Computed values

Calculations on a free-standing (101) film of 5 cation layers cut from tetragonal (P42/nmc) Hf0.5Zr0.5O2 (indexed on a 3.6 × 3.6 × 5.2 Å cell, Hf and Zr in alternate planes, with 4 HF taken up on each face per 45 Å² cell) with LDA on r2SCAN+rVV10 geometries (remark: not checked against measurements; it may have no barrier to the lower form; sensitive to the arrangement of H; only metastable) yield a magnitude of the difference between its faces' vacuum levels of 0.21 eV.